compound; symmetry; system; functional; remark; result
orthorhombic calcium platinum palladium silicide (Ca2Pt3PdSi4); C222, orthorhombic; neutral native Pt interstitial, 30-atom cell, from the pure elements; TPSS; doubtful: it includes the strain energy of another functional's geometry; formation energy 1.26 eV
intermetallic Mg8Ag6Sn; -; (10-11) thin film, about 13 Å thick (on the ordered crystal's own axes), with Zn for the outermost Ag; PBEsol; -; "mean distance to the nearest neighbour 2.753 Å; height between the outermost atoms 11.31 Å; distance from a replaced site to the nearest atom of the rest of the film 2.683 Å"
Zn4Al3; P63/m; (0001) surface, 11.5 Å film; SevenNet-l3i5 (machine-learned potential); -; surface energy 0.48 J/m2
Mn2Hg5; P4/mbm; (100) surface, 14.6 Å film; HSEsol; -; "density of states within about 0.2 eV of the Fermi level 0.345 states/eV per atom; spin polarisation near the Fermi level -26.10 %; largest spin moment on one atom 4.519 μB"
hexagonal gadolinium indium oxide (GdInO3); P63cm, hexagonal; -; HSE06; doubtful: it includes the strain energy of another functional's geometry; formation energy -2.65 eV/atom
C1 Si1; -; P replacing Si in a sheet, 6.25% P; HSE06; -; "computed widest gap near the Fermi level 2.149 eV; computed gap between filled and empty levels 0.890 eV; net spin moment of the cell 1 μB; largest spin moment on one atom 0.158 μB"
MgCd3Se4; P-43m; -; MACE-MPA-0+D3(BJ) (machine-learned potential); -; "shear modulus (Hill average) 12.70 GPa; Young's modulus (Hill average) 34.83 GPa; elastic constant C11 53.81 GPa; elastic constant C12 40.93 GPa; elastic constant C44 19.95 GPa; Poisson's ratio (Hill average) 0.372"
rhombohedral Cr3 Cu2 Sb1 Se8; R-3m, rhombohedral; -; r2SCAN; -; "density of states within about 0.4 eV of the Fermi level 0.291 states/eV per atom; spin polarisation near the Fermi level 18.80 %; largest spin moment on one atom 3.017 μB"